LAK on r²SCAN geometries predicts that an In atom (bonded to 6 O; 3.68 Å from the defect) at an O vacancy holding one H (charge -1; as H on metal; the missing O was bonded to 1 In, 1 Ga and 2 Zn; nearest metals Zn at 2.1 Å, In at 2.3 Å, Zn at 2.3 Å, Ga at 2.5 Å and Ga at 3.4 Å) in a-In–Ga–Zn–O with cation ratio In:Ga:Zn = 1:1:2 (remark: such values missed their lab check, which had only other elements; a learned potential made the glass; metals trap two of the electrons, and in HSE06 such forms are almost never as stable as charge +1; includes a lasting rearrangement of the glass) has a quadrupole coupling C_Q of ¹¹⁵In of 181 MHz.

HSE06 on r²SCAN geometries predicts that an In atom (bonded to 5 O; to 6 O without the defect; 2.41 Å from the defect) at an O vacancy holding one H (charge +1; as H on metal; the missing O was bonded to 2 In and 1 Ga; nearest metals Ga at 1.9 Å, In at 2.0 Å, In at 2.4 Å, Ga at 3.3 Å and Zn at 3.4 Å) in InGaZnO4 (amorphous, quench rate = 3 K/ps) (remark: such values missed their lab check, which had only other elements; a learned potential made the glass) has a quadrupole coupling C_Q of ¹¹⁵In of -365 MHz.

LAK on r²SCAN geometries predicts that an In atom (bonded to 6 O; 3.34 Å from the defect) at interstitial H (charge -1; as H on metal; nearest metals In at 1.8 Å, In at 1.9 Å, Zn at 3.1 Å, In at 3.3 Å and Ga at 3.3 Å) in a-In–Ga–Zn–O with cation ratio In:Ga:Zn = 4:1:1 (remark: such values missed their lab check, which had only other elements; a learned potential made the glass; usually not the lowest form at this charge; the sign means little, as η is near 1) has a quadrupole coupling C_Q of ¹¹⁵In of 286 MHz.

HSE06 on r²SCAN geometries gives an In atom (neighbours O at 2.07, 2.09, 2.21 and 2.37 Å; H at 1.78 Å; nearest metal Zn at 3.15 Å; 1.78 Å from the defect) at an O vacancy holding two H (charge 0; as two H on metals; the missing O was bonded to 3 In and 1 Zn; nearest metals In at 2.1 Å, In at 2.2 Å, Zn at 2.3 Å, In at 3.1 Å and In at 3.2 Å) in a-In–Ga–Zn–O with cation ratio In:Ga:Zn = 10:1:1 (remark: such values missed their lab check, which had only other elements; a learned potential made the glass) a quadrupole coupling C_Q of ¹¹⁵In of 249 MHz and a field-gradient asymmetry η of 0.32.

r2SCAN predicts that an In atom (bonded to 6 O at 2.13 to 2.27 Å) in amorphous In-Ga-Zn oxide (In:Ga:Zn = 3:1:2) (defect-free, quenched sample 5) (remark: such values missed their lab check, which had only other elements; a learned potential made the glass) has a quadrupole coupling C_Q of ¹¹⁵In of -106 MHz and a field-gradient asymmetry η of 0.77.

LAK on r²SCAN geometries gives an In atom (bonded to 5 O; 2.83 Å from the defect) at interstitial H (charge -1; as a hydroxyl; nearest metals In at 2.5 Å, Zn at 2.7 Å, In at 2.7 Å, In at 2.8 Å and Zn at 3.1 Å) in a-In–Ga–Zn–O with cation ratio In:Ga:Zn = 3:1:1 (remark: such values missed their lab check, which had only other elements; a learned potential made the glass; it may ionize in a larger cell; metals trap two of the electrons, and in HSE06 such forms are almost never as stable as charge +1) a quadrupole coupling C_Q of ¹¹⁵In of -258 MHz.

r2SCAN gives an In atom (bonded to 4 O; to 5 O without the defect; 2.43 Å from the defect) at an O vacancy holding one H (charge +1; as H on metal; the missing O was bonded to 3 In; nearest metals In at 2.1 Å, In at 2.2 Å, In at 2.4 Å, In at 3.1 Å and In at 3.2 Å) in a-In–Ga–Zn–O with cation ratio In:Ga:Zn = 4:2:3 (remark: such values missed their lab check, which had only other elements; a learned potential made the glass) a quadrupole coupling C_Q of ¹¹⁵In of 196 MHz and a field-gradient asymmetry η of 0.33.

r²SCAN with semicore states predicts that an In atom (bonded to 5 O at 2.05 to 2.24 Å) in amorphous In-Ga oxide (In:Ga = 3:1) (defect-free, quenched sample 2) (remark: such values missed their lab check, which had only other elements; a learned potential made the glass) has a quadrupole coupling C_Q of ¹¹⁵In of -229 MHz.

r2SCAN gives an In atom (bonded to 6 O; 3.69 Å from the defect) at an O vacancy holding two H (charge +2; as one H on metal and a hydroxyl; the missing O was bonded to 2 In and 1 Zn; nearest metals In at 1.9 Å, Zn at 2.3 Å, In at 2.6 Å, Ga at 2.9 Å and Ga at 3.3 Å) in amorphous In-Ga-Zn oxide (In:Ga:Zn = 3:2:1) (remark: such values missed their lab check, which had only other elements; a learned potential made the glass) a quadrupole coupling C_Q of ¹¹⁵In of -156 MHz and a field-gradient asymmetry η of 0.51.

HSE06 on r²SCAN geometries predicts that an In atom (bonded to 4 O; to 5 O without the defect; 2.54 Å from the defect) at an O vacancy (charge +2; the missing O was bonded to 4 In; nearest metals In at 2.2 Å, In at 2.5 Å, In at 2.9 Å, In at 3.0 Å and In at 3.6 Å) in In2O3 with an amorphous structure (remark: such values missed their lab check, which had only other elements; a learned potential made the glass) has a quadrupole coupling C_Q of ¹¹⁵In of 345 MHz.

r²SCAN with semicore states predicts that an In atom (bonded to 6 O at 2.12 to 2.45 Å) in amorphous In-Zn-O with In:Zn = 1:1 (defect-free, melt-quenched sample 1) (remark: such values missed their lab check, which had only other elements; a learned potential made the glass) has a quadrupole coupling C_Q of ¹¹⁵In of 139 MHz.

r2SCAN predicts that an In atom (bonded to 5 O; to 6 O without the defect; 2.24 Å from the defect) at an O vacancy (charge 0; the missing O was bonded to 2 In and 1 Ga; nearest metals Ga at 1.6 Å, In at 1.7 Å, In at 2.2 Å, Zn at 3.8 Å and In at 3.9 Å) in a-In–Ga–Zn–O with cation ratio In:Ga:Zn = 2:1:1 (remark: such values missed their lab check, which had only other elements; a learned potential made the glass) has a quadrupole coupling C_Q of ¹¹⁵In of 209 MHz and a field-gradient asymmetry η of 0.86.

HSE06 on r²SCAN geometries predicts that an In atom (bonded to 6 O; 3.32 Å from the defect) at an O vacancy (charge 0; the missing O was bonded to 1 In and 3 Zn; nearest metals Zn at 1.7 Å, Zn at 1.8 Å, In at 2.0 Å, Zn at 2.4 Å and In at 3.3 Å) in amorphous In-Zn oxide (In:Zn = 1:3) (remark: such values missed their lab check, which had only other elements; a learned potential made the glass; the sign means little, as η is near 1) has a quadrupole coupling C_Q of ¹¹⁵In of 147 MHz.

r2SCAN gives an In atom (with a share of the trapped electrons; neighbours O at 2.15, 2.21, 2.24 and 2.26 Å; nearest metal Zn at 2.72 Å; 4.64 Å from the defect) at an O vacancy holding one H (charge -1; as H on metal; the missing O was bonded to 1 In, 1 Ga and 2 Zn; nearest metals Zn at 1.9 Å, Ga at 1.9 Å, In at 2.2 Å, Zn at 2.3 Å and Zn at 3.4 Å) in a-In–Ga–Zn–O with cation ratio In:Ga:Zn = 5:1:6 (remark: such values missed their lab check, which had only other elements; a learned potential made the glass; it may ionize in a larger cell; metals trap two of the electrons, and in HSE06 such forms are almost never as stable as charge +1) a quadrupole coupling C_Q of ¹¹⁵In of -132 MHz and a field-gradient asymmetry η of 0.54.